Computed values

Ge(SiH3)(OH)2-SiH3 + HO2⁻ reaction in aqueous solution (Ge–Si bond oxidation, SiGe cluster model), 2 further explicit waters, etchant at 1 mol/L, multistep oxidation | LC-ωPBE-D3(BJ)/SMD//B3LYP-D4 (remark: this method missed its lab check) | Gibbs free energy of association of the separated reactants into the reactant complex at 25 °C 23.6 kJ/mol | Gibbs free energy of the first transition state (Ge-O bond formation) relative to the separated reactants at 25 °C 28.6 kJ/mol | relative free energy ΔG of the adduct IM1 at 25 °C (separated reactants taken as zero) 26.2 kJ/mol | Gibbs energy of the second transition state relative to the separated reactants (Si-O forms and Ge-O breaks, 25 °C) 41.8 kJ/mol | Gibbs energy of the second intermediate relative to the separated reactants (with the bond whole, 25 °C) 19.5 kJ/mol | free energy of the third transition state (Ge-Si bond breaking) with respect to the isolated reactants at 25 °C 51.3 kJ/mol
strontium titanium trioxide (SrTiO3) in Pm-3m, cubic perovskite structure, in tension along [110], other stresses relaxed | r2SCAN (remark: in r2SCAN the structure is unstable, or nearly so, even before it's strained; run without spin, though a magnetic state lies lower at the highest stress; on a k-mesh that may miss the band edges) | calculated energy gap E_g at tensile strain ε = 42.5% 0.00 eV | calculated energy gap E_g at tensile strain ε = 45% 0.00 eV | calculated energy gap E_g at tensile strain ε = 47.5% 0.00 eV | calculated energy gap E_g at tensile strain ε = 50% 0.00 eV
gaseous AlCl(OMe)⁻, singlet, anion of: chloro(methoxo)aluminium | ωB97X-D3(BJ) | zero-point energy 1.153 eV | lowest normal-mode frequency (harmonic) 64 cm⁻¹ | highest harmonic vibrational frequency 3054 cm⁻¹
an adlayer of NH on Si-terminated PtSi(011) (axes b < a < c), 1.58 nm² cell | rev-vdW-DF2 (remark: the surface itself rearranges; may be far too high, as forms that rebuild the surface were set aside) | work function at an adsorbate density of 10.1 nm⁻² 4.04 eV | mean net charge per adsorbate from Bader analysis, coverage 10.1 per nm² -1.28 e | work function at an adsorbate density of 13.3 nm⁻² 4.92 eV | mean net charge per adsorbate from Bader analysis, coverage 13.3 per nm² -1.22 e
N at the coincidence interface of Mo(110) with TiN(001), one solute atom per 0.84 nm², matched at 12:10 surface cells, rotated by 26.2°, TiN strained by -1.9% and -4.1% | r2SCAN (remark: not checked against measurements; an idealized interface, with no sites tried inside the TiN; the fracture surfaces are metastable) | free-surface segregation energy from an interstitial site in bulk Mo (negative if bound), solute on the Mo fracture surface -2.62 eV
BHF adsorbed on the Ir(211) surface | rev-vdW-DF2 (remark: some starts fell apart, so it may be short-lived) | closest B(ads)–Ir(surf) contact 2.22 angstrom | B-H bond length of the adsorbed species 1.22 angstrom | B-F bond length of the adsorbed species 1.35 angstrom
NH2CH2CH2NH2 adsorbate on the Al/Ni-terminated NiAl(110) facet | rev-vdW-DF2 (remark: this method missed its lab check on binding energies) | harmonic Gibbs free energy of adsorption at 10 Pa and 200 °C -0.12 eV | harmonic Gibbs free energy of adsorption at 10 Pa and 300 °C 0.16 eV | harmonic Gibbs free energy of adsorption at 10 Pa and 400 °C 0.44 eV
low-density a-InGaZnO4 (ρ = 5.53 g/cm³), O atom (bonded to 2 Ga and 1 Zn; to 1 In, 2 Ga and 1 Zn without the defect; 3.92 Å from the defect) at an O vacancy holding one H (charge -1; as H on metal; the missing O was bonded to 2 In and 1 Zn; nearest metals Zn at 1.7 Å, In at 1.7 Å, In at 2.3 Å, Zn at 3.2 Å and In at 3.3 Å) | r2SCAN (remark: not checked against measurements; a learned potential made the glass; metals trap two of the electrons, and in HSE06 such forms are almost never as stable as charge +1; without the cell's charged background, about 0.2 eV higher per unit of positive charge; with the core hole its sign may differ) | O 1s XPS binding energy shift (initial-state approximation) referenced to the mean of all O sites in the defect-free film 0.54 eV | initial-state oxygen 1s core-electron binding energy minus that of the same atom without the defect -0.11 eV
rutile titanium(IV) oxide, complex formed by a titanium monovacancy and a hydrogen interstitial defect, charge -3 | r2SCAN (remark: such values missed their lab check, which had only other elements) | initial-state Ti 2p core-level binding energy shift relative to the pristine crystal for an atom 2.6 Å from the defect center -0.31 eV | initial-state ΔE_B(Ti 2p), defective minus perfect crystal, for a single atom 3.1 Å from the defect centre (lower signed value of 2 site types there) -0.53 eV | initial-state Ti 2p core-level shift (CLS, binding-energy scale) from pristine bulk for one atom in the shell 3.1 Å from the defect center, higher in value of the shell's 2 site classes -0.07 eV | initial-state Ti 2p core-level binding energy shift relative to the pristine crystal for an atom 3.2 Å from the defect center -0.29 eV | initial-state Ti 2p core-level binding energy shift relative to the pristine crystal for an atom 3.4 Å from the defect center -0.27 eV | initial-state Ti 2p core-level binding energy shift relative to the pristine crystal for an atom 3.6 Å from the defect center -0.28 eV
Si-N bond breaking by H2O, with assistance from H3PO4, in the water-solvated Si(NH2)3-NHSi(CH3)3 cluster model of SiCN, 3 further explicit waters, etchant at 1 mol/L, associative path | ωB97M-V/SMD//B3LYP-D4 (remark: this method missed its lab check) | electronic energy change from the isolated reactants to intermediate 3 (adduct) -149.5 kJ/mol | electronic energy of the fourth transition state relative to the separated reactants (Si-O forms) -115.7 kJ/mol | electronic energy of INT4 (adduct) relative to the separated reactants -146.1 kJ/mol | ΔE_elec(separated reactants → adduct IM5) -168.5 kJ/mol | electronic energy of the sixth transition state relative to the separated reactants (H transfer) -153.5 kJ/mol | electronic energy of the sixth intermediate relative to the separated reactants (adduct) -196.6 kJ/mol
bare Cu(111) slab, reaction BuCN → C5H8N* + H* (by C-H scission; BuCN = pentanenitrile), 0.88 nm² cell, gas at 10 Pa | transition-state theory on optB88-vdW//r²SCAN+rVV10 (remark: r2SCAN+rVV10 missed its lab check on sticking probabilities; assumes that the H is carried off) | log10 of the net turnover frequency in s⁻¹ at 150 °C, neglecting competing reactions -4.2 | log10 of the net turnover frequency in s⁻¹ at 250 °C, neglecting competing reactions -3.4 | log10 of the net turnover frequency in s⁻¹ at 350 °C, neglecting competing reactions -2.7 | log10 of the net turnover frequency in s⁻¹ at 450 °C, neglecting competing reactions -2.3
Si(001)-(2×1):H surface, apart from the reacting sites, reaction SiH3* + H* → SiH2* + H2(g) (elimination from an adsorbed fragment; the group's H leaves with the other site's H, and its Si atom bonds to that site) at neighbouring atoms of two dimers in one row (Ge-SiH3 and Ge-H), 2.36 nm² cell | HSE06-D3(BJ)//r²SCAN+rVV10 with a ωB97M-V cluster correction (remark: not checked against measurements) | reaction energy with products at infinite separation 1.19 eV | ΔE_rxn (adsorbed products, before desorption) 1.12 eV | product desorption energy 0.07 eV
polar orthorhombic (Pca21) ZrO2 with Al on 18.8% of the cation sites and compensating vacancies on 4.69% of the O sites, stress-free, one quasi-random Zr26Al6O61 cell, single domain, axis 1 the long one and 3 along the polarization as counted from fluorite | r2SCAN (remark: not checked against measurements; the polar phase is strongly distorted) | elastic tensor component C11 256 GPa | elastic tensor component C22 340 GPa | elastic tensor component C33 360 GPa | elastic tensor component C23 132 GPa | elastic tensor component C13 86 GPa | elastic tensor component C12 129 GPa
amorphous In-Ga oxide (In:Ga = 1:1), O atom (neighbours Ga at 1.93 Å (which has 4 O), In at 2.08 Å (5 O), In at 2.22 Å (6 O), In at 2.32 Å (6 O); 2.05 Å from the defect) at an O vacancy (charge +2; the missing O was bonded to 4 In; nearest metals In at 2.1 Å, In at 2.2 Å, In at 2.5 Å, In at 2.7 Å and Ga at 3.7 Å), 1 eV broadening, energy scale calibrated to ZnO's measured peak | r²SCAN with half a core hole (remark: not checked against measurements; a learned potential made the glass) | O K-edge XANES peak height (absolute cross section, peak 1 of 3) 1.42 Mb | maximum cross-section σ_max of O K-edge absorption peak 2 of 3 1.00 Mb | σ_peak (O K-edge XAS, peak 3 of 3) 0.47 Mb
Si(110):H with one Si–H bond per top-layer atom, reaction Si-H* + BCl3 → Si-Cl* + BHCl2, 1.25 nm² cell, gas at 10 Pa | transition-state theory on optB88-vdW//r²SCAN+rVV10 (remark: r2SCAN+rVV10 missed its lab check on sticking probabilities) | activation energy for reaction out of the adsorbed state from the Arrhenius equation at 250 °C 0.97 eV | log10 of the surface reaction rate constant relative to the adsorbed state, k in s⁻¹, T = 250 °C 2.2 | log10(k_rev/s⁻¹) at 250 °C 0.5 | decadic logarithm of the reaction probability per incident molecule at 250 °C -10.5
adsorbed acac layer on Al/Sc-terminated Al3Sc(111), 2.03 nm² cell, acac: acetylacetonate | optB88-vdW//rev-vdW-DF2 (remark: not checked against measurements; the surface itself rearranges; at best metastable in rev-vdW-DF2; may be far too high, as forms that rebuild the surface were set aside) | ΔE_f per adsorbate at θ = 4.4 nm⁻² (ref. CH4(g), H2O(g), H2(g)) 3.86 eV